AsTeCl [P63mc]
functional: r2SCAN+rVV10
calculated E_g (freestanding monolayer): 1.96 eV

Na2AlCrO4 [P2/m]
functional: r2SCAN+U
volumetric mass density: 4.01 g cm⁻³
energy above the lowest-energy combination of other phases: 18 meV atom⁻¹